Calculated properties

Calculations on a rutile SnO2(001) slab (8.0 Å thin film) with PBE yield an ionization potential (IP) of 6.41 eV. In experiments on SnO2 (P42/mnm), the ionisation energy is 7.9 eV.

Calculations on a two-dimensional (2D) nanosheet of orthorhombic ScHO2 (Cmc21) (layer count 2) with vdW-DF-cx yield an ionization potential (IP) of 5.68 eV.